## H_i near the interfaces of the HfO2/SiO2/Si(001) stack, 1.3 Å into the amorphous SiO2 film, measured from interface 1 (top (001) surface of Si in contact with SiO2), bonds to Si: 1 at charge +1, 1 at charge -1
hybrid DFT (HSE06) results
remark: one site in one model; a metastable level; its rebonding leaves an atom further out short of a bond; not converged with the cell's size; this method missed its lab check
transition level above valence band of Si (+1/0): 0.34 eV
transition level below conduction band of Si (+1/0): 0.78 eV
transition level above valence band of amorphous SiO2 (+1/0): 4.20 eV
transition level below conduction band of amorphous SiO2 (+1/0): 3.27 eV
transition level above valence band of amorphous HfO2 (+1/0): 3.54 eV
transition level below conduction band of amorphous HfO2 (+1/0): 2.02 eV

## a Si dangling bond (backed by two O and one Si) with added S near the interface of SiO2 on Si(001) (model 2), 0.9 Å into the amorphous SiO2 from interface 1
TASK results
remark: one site in one model; a lower structure may be missing; the passivant also bonds to other atoms; includes a wider rearrangement of the stack; its rebonding leaves an atom further out short of a bond; the same calculation in HSE06 missed its lab check
transition level above valence band of Si (0/-1): 0.17 eV